Simulation summary

DFT-r2SCAN predicts that Ta5Nb2Te (space group Pmmm) has a shear modulus of 91 GPa and a Young's modulus of 235 GPa.

r²SCAN+rVV10 gives YBi6SbS12 (space group P21/m) a shear modulus of 22 GPa and a Young's modulus of 55 GPa.

DFT-r2SCAN gives trigonal Hf4N (space group P-3m1, No. 164) a shear modulus of 66 GPa and a Young's modulus of 172 GPa.

DFT-r2SCAN predicts that tetragonal Pd5AlTe2 (space group I4/mmm, No. 139) has a shear modulus of 23 GPa and a Young's modulus of 56 GPa.

DFT-r2SCAN gives triclinic PbSbF7 (space group P-1, No. 2) a shear modulus of 9 GPa and a Young's modulus of 24 GPa.

r²SCAN+rVV10 predicts that orthorhombic rhodium ditelluride (space group Pnma, No. 62) has a shear modulus of 39 GPa and a Young's modulus of 101 GPa.

DFT-r2SCAN predicts that IrCu17P9 (space group I-4m2) has a shear modulus of 51 GPa and a Young's modulus of 136 GPa.

r²SCAN+U predicts that orthorhombic Sr2FeScO5 (space group Pmc2_1, No. 26) has a shear modulus of 61 GPa and a Young's modulus of 156 GPa.

DFT-r2SCAN gives trigonal Sc3HfTaSnB8Sb (space group P3m1, No. 156) a shear modulus of 115 GPa and a Young's modulus of 271 GPa.

DFT-r2SCAN predicts that orthorhombic Zn3BeO4 (space group Pmn2_1, No. 31) has a shear modulus of 60 GPa and a Young's modulus of 162 GPa.

r²SCAN+rVV10 predicts that K2Sc4S5 (space group P-3m1) has a shear modulus of 12 GPa and a Young's modulus of 34 GPa.

DFT-PBEsol predicts that Li2Mg2Mo3O8 (space group Cm) has a shear modulus of 98 GPa and a Young's modulus of 245 GPa.

DFT-r2SCAN gives YBiO3 (space group Pnma) a shear modulus of 58 GPa and a Young's modulus of 149 GPa.

DFT-r2SCAN gives cubic NiZnAs (space group F-43m, No. 216) a shear modulus of 31 GPa and a Young's modulus of 87 GPa.

DFT-r2SCAN gives tetragonal NaAlGe (space group P4/nmm, No. 129) a shear modulus of 26 GPa and a Young's modulus of 66 GPa.

DFT-r2SCAN gives trigonal RbLiNb2O4 (space group P-3m1, No. 164) a shear modulus of 98 GPa and a Young's modulus of 243 GPa.